Calculated properties

HSE06 predicts that a (100) film of Pb4CdTe5 (about 8 Å thick ({322} on the underlying cubic axes)) has a calculated Eg of 0.84 eV. TM gives a neutral palladium vacancy (site 1 of 5) in MgTiPd14 [P4/mmm] (32-atom supercell, elemental reference states) (remark: doubtful: it includes the strain energy of another functional's geometry) a defect formation energy of 1.83 eV.